crystal; symmetry; method; result
SnGe7Te8; R3m; r2SCAN+rVV10; "crystallographic density Dx 6.13 g/cc; energy above the lowest-energy combination of other phases 30 meV atom⁻¹; E_coh per atom 3.31 eV atom⁻¹"
Heusler ScCu₂Al; -; r²SCAN; "crystallographic density Dx 5.66 g/cc; energy above the lowest-energy combination of other phases -17 meV atom⁻¹; E_coh per atom 4.29 eV atom⁻¹; electronic density of states at the Fermi level N(EF) 0.37 per eV per atom"
HfTaPd₆; P6₃/mmc; r²SCAN; "crystallographic density Dx 13.37 g/cc; energy above the lowest-energy combination of other phases 29 meV atom⁻¹; E_coh per atom 5.52 eV atom⁻¹; electronic density of states at the Fermi level N(EF) 0.30 per eV per atom"
BeZnSn₂As₄; I4̄; r2SCAN+rVV10; "crystallographic density Dx 5.42 g/cc; energy above the lowest-energy combination of other phases 5 meV atom⁻¹; E_coh per atom 3.34 eV atom⁻¹"
Sn₂O₃; R3̄; r2SCAN+rVV10; "crystallographic density Dx 5.64 g/cc; energy above the lowest-energy combination of other phases 85 meV atom⁻¹; E_coh per atom 4.77 eV atom⁻¹"
Bi5S7; C2/m; r2SCAN+rVV10; "crystallographic density Dx 6.84 g/cc; energy above the lowest-energy combination of other phases 69 meV atom⁻¹; E_coh per atom 3.23 eV atom⁻¹; electronic density of states at the Fermi level N(EF) 0.31 per eV per atom"
ScAl7Ti8N16; P-1; r²SCAN; "crystallographic density Dx 4.79 g/cc; energy above the lowest-energy combination of other phases 207 meV atom⁻¹; E_coh per atom 6.09 eV atom⁻¹; electronic density of states at the Fermi level N(EF) 0.32 per eV per atom"
Mg2Sc2Ti2O9; P-3c1; r2SCAN+U+rVV10; crystallographic density Dx 3.91 g/cc
Er₂Tl₃In₃; Pmmm; r2SCAN+rVV10; "crystallographic density Dx 10.94 g/cc; energy above the lowest-energy combination of other phases 15 meV atom⁻¹; electronic density of states at the Fermi level N(EF) 0.46 per eV per atom"
PdSnSe; P2₁3; r2SCAN+rVV10; "crystallographic density Dx 8.06 g/cc; energy above the lowest-energy combination of other phases 10 meV atom⁻¹; E_coh per atom 4.04 eV atom⁻¹; electronic density of states at the Fermi level N(EF) 0.12 per eV per atom"
Mg5TeSe4; I-4; r²SCAN; "crystallographic density Dx 3.41 g/cc; energy above the lowest-energy combination of other phases 13 meV atom⁻¹; E_coh per atom 3.47 eV atom⁻¹"
Ba₄Sc₃O₁₀; I4/mmm; r²SCAN; "crystallographic density Dx 5.35 g/cc; energy above the lowest-energy combination of other phases 91 meV atom⁻¹; E_coh per atom 5.89 eV atom⁻¹; electronic density of states at the Fermi level N(EF) 0.64 per eV per atom"